MnHg3Se4 (manganese mercury selenide) [No. 215], spins ferromagnetic
functional: PBEsol+SOC
total magnetic moment per atom: 0.6 μ_B/atom

Pb2FeNbO6 (lead iron niobium oxide) [No. 225]
functional: TPSS
remark: not the ground state
total magnetic moment per atom: 0.5 μ_B/atom

HfTa2Fe3 intermetallic [No. 123], on the lattice of NbTa2Fe3
functional: OFR2
total magnetic moment per atom: 0.3 μ_B/atom

Ta2MnCuPt12 [I4/mmm], +1% biaxial strain in the (001) plane, other dimensions held
functional: r2SCAN
total magnetic moment per atom: 0.3 μ_B/atom